Task: estimate the result of a mean-field microkinetic model on r²SCAN+rVV10//rev-vdW-DF2 (worse than guessing on published processes) for thermal ALD of Ru on Ru(0001) from RuH2(PF3)4, then HCHO (doses: 10 Pa for 2 s then 100 Pa for 10 s, with 5 s purges) (remark: this model missed its lab check; no growth of Ru, with solid C favoured; that may be false, as this functional puts deposition too far uphill; a gap in growth may be false, as a full layer can jam in the model).
Answer: net Ru growth per cycle (300 °C) 0.00 atoms/nm²